According to r2SCAN meta-GGA, AlY3O6 [#36] has a clamped-ion permittivity ε∞ computed with the r2SCAN functional of 3.69.